HfTe2 (space group Fd-3m), (001) surface, 11.3 Å film / r2SCAN / CBM depth below vacuum: 5.01 eV
HfZrO4 (space group P21/m), (010) surface, 7.2 Å film / PBE0@PBE / CBM depth below vacuum: 1.09 eV